Calculated properties

Within DFT-PBEsol, Hf2WAl3 [R-3m] is found to have a C33 of 286.4 GPa, a C44 of 110.3 GPa, a Poisson's ratio (Hill) of 0.233, a longitudinal wave speed cL in a polycrystal of 5.312 km s⁻¹, a transverse acoustic velocity vT in polycrystalline form of 3.135 km s⁻¹ and a θD from the mean sound velocity of 400.6 K.

Pt8In [I4/mmm] was studied in DFT-r2SCAN, where its C33 equals 310.9 GPa, its C44 equals 81.79 GPa, its Poisson's ratio (Hill) equals 0.377, its longitudinal wave speed cL in a polycrystal equals 4.129 km s⁻¹, its transverse acoustic velocity vT in polycrystalline form equals 1.835 km s⁻¹ and its θD from the mean sound velocity equals 246.4 K.

SrMgPd2Ga [I-4m2] was studied in DFT-PBEsol, where its C33 equals 105.4 GPa, its C44 equals 27.02 GPa, its Poisson's ratio (Hill) equals 0.360, its longitudinal wave speed cL in a polycrystal equals 4.006 km s⁻¹, its transverse acoustic velocity vT in polycrystalline form equals 1.871 km s⁻¹ and its θD from the mean sound velocity equals 229.5 K.

Within DFT-PBEsol, RuRh7Pt4 [P-3m1] is found to have a C33 of 522.4 GPa, a C44 of 125.3 GPa and a Poisson's ratio (Hill) of 0.294.

Within N12, Rb2KTaNb2O9 [P3m1] is found to have a C33 of 219.5 GPa, a C44 of 26.62 GPa, a maximum phonon frequency at Γ (simulation cell) of 872.0 1/cm, a Poisson's ratio (Hill) of 0.373, a longitudinal wave speed cL in a polycrystal of 4.950 km s⁻¹ and a transverse acoustic velocity vT in polycrystalline form of 2.231 km s⁻¹.

FrAlGe [P4/nmm] was studied in DFT-PBEsol, where its C33 equals 8.27 GPa, its C44 equals 10.17 GPa, its Poisson's ratio (Hill) equals 0.139, its longitudinal wave speed cL in a polycrystal equals 2.204 km s⁻¹, its transverse acoustic velocity vT in polycrystalline form equals 1.427 km s⁻¹ and its θD from the mean sound velocity equals 149.3 K.

MgSc2B6 [P6/mmm] was studied in DFT-HSE06, where its C33 equals 401.1 GPa, its C44 equals 153.5 GPa, its Poisson's ratio (Hill) equals 0.116, its longitudinal wave speed cL in a polycrystal equals 11.45 km s⁻¹, its transverse acoustic velocity vT in polycrystalline form equals 7.544 km s⁻¹ and its θD from the mean sound velocity equals 1148 K.

SrAu3Zn2 [P6/mmm] was studied in DFT-PBEsol, where its C33 equals 149.4 GPa, its C44 equals 37.18 GPa and its Poisson's ratio (Hill) equals 0.364.

Within DFT-PBEsol, Ta3W4Cr [P4/mmm] is found to have a C33 of 445.6 GPa, a C44 of 92.25 GPa, a Poisson's ratio (Hill) of 0.328, a longitudinal wave speed cL in a polycrystal of 4.849 km s⁻¹, a transverse acoustic velocity vT in polycrystalline form of 2.452 km s⁻¹ and a θD from the mean sound velocity of 326.2 K.

SrAg5In [I-4m2] was studied in DFT-PBEsol, where its C33 equals 143.0 GPa, its C44 equals 16.06 GPa, its Poisson's ratio (Hill) equals 0.363, its longitudinal wave speed cL in a polycrystal equals 3.546 km s⁻¹, its transverse acoustic velocity vT in polycrystalline form equals 1.646 km s⁻¹ and its θD from the mean sound velocity equals 202.5 K.

Within DFT-PBEsol, VPd2Cu [P4/mmm] is found to have a C33 of 267.6 GPa, a C44 of 111.9 GPa, a Poisson's ratio (Hill) of 0.320, a longitudinal wave speed cL in a polycrystal of 5.510 km s⁻¹, a transverse acoustic velocity vT in polycrystalline form of 2.836 km s⁻¹ and a θD from the mean sound velocity of 398.8 K.

Sc4TiSb5 [I4/mmm] was studied in DFT-PBEsol, where its C33 equals 181.7 GPa, its C44 equals 22.93 GPa, its Poisson's ratio (Hill) equals 0.284, its longitudinal wave speed cL in a polycrystal equals 4.668 km s⁻¹, its transverse acoustic velocity vT in polycrystalline form equals 2.563 km s⁻¹ and its θD from the mean sound velocity equals 296.2 K.